Simulation summary

Compound; Case; Method; Remark; Result
adsorbed niobium cluster of 4 atoms on clean α-Al2O3(0001); most stable isomer not lying flat on the surface; r²SCAN+rVV10; -; "closest Nb···Nb contact within the cluster 2.17 Å; minimum distance to surface O atoms 2.24 Å; total Bader charge of the cluster 0.87 e; m_s of the cluster (Hirshfeld, net) 1.9 Bohr magnetons; cluster/support interaction energy with the isolated cluster kept at its adsorbed geometry (positive for attraction) 6.33 eV"
a 3-atom Nb cluster on bare Si(100), with buckled dimers (p(2×2)); lowest heaped or upright form; r²SCAN+rVV10; "may include a change of the surface itself; an atom lies within the surface"; "closest Nb···Nb contact within the cluster 2.58 Å; minimum distance to surface Si atoms 2.46 Å; total Bader charge of the cluster 1.93 e; m_s of the cluster (Hirshfeld, net) 0.3 Bohr magnetons; cluster/support interaction energy with the isolated cluster kept at its adsorbed geometry (positive for attraction) 10.71 eV"